First-principles data

In2Si2O7 (C2/m, #12), neutral Si vacancy (VSi), 33-atom supercell / HSE06@PBE / calculated occupied-unoccupied gap: 1.211 eV / highest spin moment of any atom: 0.626 μB